Computed values

According to r²SCAN, tetragonal RuO2 (space group P4_2/mnm) (under uniaxial strain of +0.5% in the [100] direction) has an electronic density of states near the Fermi level (within about 0.2 eV) of 0.508 states/eV per atom, a direction-averaged Drude plasma frequency of 3.417 eV, a mean ρ_0 × λ over crystal directions of 13.87 10⁻¹⁶ Ω m², a strain energy per atom of 0.081 meV/atom and a σ_uniaxial (tensile > 0) of 0.470 GPa. As measured, unstrained RuO2 (P42/mnm) has a plasma energy of 5.22 eV (Drude term of Drude-Lorentz fit, bulk).
According to HSE06, rhombohedral BaPdAgCd (space group R3m) has an electronic density of states near the Fermi level (within about 0.2 eV) of 0.413 states/eV per atom and an average v_F of 6.521 10⁵ m/s.
According to r²SCAN, orthorhombic Hf4Nb4AlIn (space group Cmmm) has an electronic density of states near the Fermi level (within about 0.2 eV) of 0.874 states/eV per atom.
At the HSE06 level, monoclinic HfMoGe4 (space group C2/m) shows an electronic density of states near the Fermi level (within about 0.2 eV) of 0.250 states/eV per atom.
At the AM05+SOC level, tetragonal CaGa3Al (space group I4mm) shows an electronic density of states near the Fermi level (within about 0.2 eV) of 0.208 states/eV per atom.
At the SCAN level, CrRu2Ga (space group Fm-3m) shows an electronic density of states near the Fermi level (within about 0.2 eV) of 1.036 states/eV per atom, an average v_F of 1.926 10⁵ m/s, a degree of spin polarisation around E_F of 77.72 % and a max. atomic spin moment m_s of 1.782 μ_B.
According to HSE12s, tetragonal LaAgMgIn4 (space group P4/mmm) has an electronic density of states near the Fermi level (within about 0.2 eV) of 0.391 states/eV per atom.
At the HSE06 level, Ru2CuAl (space group P4/mmm) shows an electronic density of states near the Fermi level (within about 0.2 eV) of 0.451 states/eV per atom.
At the SOGGA level, orthorhombic ZrRhPdAu (space group Pmmm) shows an electronic density of states near the Fermi level (within about 0.2 eV) of 0.173 states/eV per atom, an average v_F of 3.872 10⁵ m/s, a polycrystalline shear modulus in the Voigt-Reuss-Hill approximation of 101.9 GPa, a modulus of elasticity (Hill average) of 263.7 GPa, a ν (Hill average) of 0.294 and a polycrystalline longitudinal elastic wave velocity v_l of 5.162 km/s.
At the HSE06 level, orthorhombic CuAl5 (space group Pmmm) shows an electronic density of states near the Fermi level (within about 0.2 eV) of 0.277 states/eV per atom.
At the PBEsol level, rhombohedral Sn3Si5 (space group R3m) (lattice parameters set to Ge3Si5 values) shows an electronic density of states near the Fermi level (within about 0.2 eV) of 0.237 states/eV per atom.
At the r2SCAN+rVV10 level, tetragonal Cu2GaGe3 (space group P-4m2) shows an electronic density of states near the Fermi level (within about 0.2 eV) of 0.241 states/eV per atom.
At the optB86b-vdW level, KSrMgIn (space group F-43m) shows an electronic density of states near the Fermi level (within about 0.2 eV) of 0.945 states/eV per atom and an average v_F of 4.459 10⁵ m/s.
At the r²SCAN level, tetragonal Ba2C (space group P4/nmm) shows an electronic density of states near the Fermi level (within about 0.2 eV) of 1.334 states/eV per atom.
According to SOGGA11, orthorhombic TaRh2B4 (space group Immm) (under uniaxial strain of +1.5% in the [001] direction) has an electronic density of states near the Fermi level (within about 0.2 eV) of 0.232 states/eV per atom, a strain energy per atom of 2.397 meV/atom and a σ_uniaxial (tensile > 0) of 5.299 GPa.
According to LDA, YPt5As (space group P4/mmm) has an electronic density of states near the Fermi level (within about 0.2 eV) of 0.281 states/eV per atom.
According to PBEsol, ZrTiPd (space group P4/nmm) (-1.6% biaxial strain in the (001) plane) has an electronic density of states near the Fermi level (within about 0.2 eV) of 0.945 states/eV per atom, a strain energy per atom of 2.701 meV/atom and a mean in-plane normal stress in the tension-positive convention of -0.671 GPa.
At the LDA level, orthorhombic BaAgZn2Ga (space group Imm2) (at a pressure of 3 GPa) shows an electronic density of states near the Fermi level (within about 0.2 eV) of 0.482 states/eV per atom.
At the PBEsol level, tetragonal TaAgCu2 (space group I4/mmm) (lattice parameters set to TaRuCu2 values) shows an electronic density of states near the Fermi level (within about 0.2 eV) of 0.802 states/eV per atom, an average v_F of 3.172 10⁵ m/s, a direction-averaged Drude plasma frequency of 4.687 eV, a basal-plane Drude plasma energy ħω_p of 5.261 eV, a ħω_p,c of 3.247 eV and a mean ρ_0 × λ over crystal directions of 9.583 10⁻¹⁶ Ω m².
At the AM05 level, orthorhombic ReTiB2 (space group Amm2) shows an electronic density of states near the Fermi level (within about 0.2 eV) of 0.420 states/eV per atom and an average v_F of 4.726 10⁵ m/s.
At the LDA level, cubic MgYCu2 (space group Fm-3m) shows an electronic density of states near the Fermi level (within about 0.2 eV) of 0.791 states/eV per atom, an average v_F of 4.429 10⁵ m/s, a polycrystalline shear modulus in the Voigt-Reuss-Hill approximation of 26.47 GPa, a modulus of elasticity (Hill average) of 71.95 GPa, an elastic stiffness constant C11 of 119.9 GPa and an elastic stiffness constant C12 of 68.00 GPa.
According to BLYP, orthorhombic NiAl (space group Imma) has an electronic density of states near the Fermi level (within about 0.2 eV) of 0.243 states/eV per atom and an average v_F of 6.985 10⁵ m/s.
According to PBEsol, rhombohedral Zr2CSb (space group R-3m) has an electronic density of states near the Fermi level (within about 0.2 eV) of 0.573 states/eV per atom, an average v_F of 5.177 10⁵ m/s, a polycrystalline shear modulus in the Voigt-Reuss-Hill approximation of 45.90 GPa, a modulus of elasticity (Hill average) of 124.0 GPa, an elastic stiffness constant C11 of 193.0 GPa and an elastic stiffness constant C12 of 110.1 GPa.
According to PBEsol, tetragonal TiZrNb2Si2 (space group I4mm) has an electronic density of states near the Fermi level (within about 0.2 eV) of 0.488 states/eV per atom, a polycrystalline shear modulus in the Voigt-Reuss-Hill approximation of 51.52 GPa, a modulus of elasticity (Hill average) of 139.6 GPa, an elastic stiffness constant C11 of 197.2 GPa, an elastic stiffness constant C12 of 186.9 GPa and an elastic stiffness constant C13 of 85.05 GPa.
According to PBEsol, orthorhombic RuNiCu2Al4 (space group Pmmm) has an electronic density of states near the Fermi level (within about 0.2 eV) of 0.347 states/eV per atom, a polycrystalline shear modulus in the Voigt-Reuss-Hill approximation of 75.88 GPa, a modulus of elasticity (Hill average) of 196.9 GPa, a ν (Hill average) of 0.297, a polycrystalline longitudinal elastic wave velocity v_l of 6.374 km/s and a polycrystalline shear wave velocity of 3.423 km/s.
At the r²SCAN level, tetragonal Ta2ZnAl (space group I4/mmm) shows an electronic density of states near the Fermi level (within about 0.2 eV) of 0.503 states/eV per atom, a direction-averaged Drude plasma frequency of 5.625 eV, a basal-plane Drude plasma energy ħω_p of 6.098 eV, a ħω_p,c of 4.535 eV, a mean ρ_0 × λ over crystal directions of 10.88 10⁻¹⁶ Ω m² and a product of resistivity and electron mean free path in the ab plane of 9.945 10⁻¹⁶ Ω m².
At the HSE12s level, tetragonal Mg2Sc2Cd3Zn (space group P-4m2) shows an electronic density of states near the Fermi level (within about 0.2 eV) of 0.328 states/eV per atom.
At the PBEsol+U level, tetragonal AgCu2AsSe4 (space group I-42m) shows an electronic density of states near the Fermi level (within about 0.2 eV) of 0.060 states/eV per atom.
According to PBEsol, monoclinic Nb2Mo4IrGa (space group Pm) has an electronic density of states near the Fermi level (within about 0.2 eV) of 1.121 states/eV per atom, a polycrystalline shear modulus in the Voigt-Reuss-Hill approximation of 94.25 GPa, a modulus of elasticity (Hill average) of 251.0 GPa, a ν (Hill average) of 0.331, a polycrystalline longitudinal elastic wave velocity v_l of 5.799 km/s and a polycrystalline shear wave velocity of 2.912 km/s.
According to r²SCAN, W2VMo (space group Fm-3m) has an electronic density of states near the Fermi level (within about 0.2 eV) of 0.430 states/eV per atom and an average v_F of 7.110 10⁵ m/s.
At the r2SCAN+rVV10 level, cubic Ca3GaO (space group Pm-3m) ((001)-plane biaxial strain: +1.6%) shows an electronic density of states near the Fermi level (within about 0.2 eV) of 0.636 states/eV per atom.
At the optB86b-vdW level, monoclinic SbTe5 (space group P2/m) shows an electronic density of states near the Fermi level (within about 0.2 eV) of 0.477 states/eV per atom.